First-principles data

Formula	System	Theory	Remark	Closest O···Ti contact, O of the molecule to Ti of the surface [Å]	Bader charge of the adsorbate [e]
amorphous TiO2 film surface with an areal OH density of 4.1/nm²	butanal adsorbed, A = 1.46 nm² per cell	r2SCAN+rVV10	one patch of a glass that a learned potential made	2.17	0.07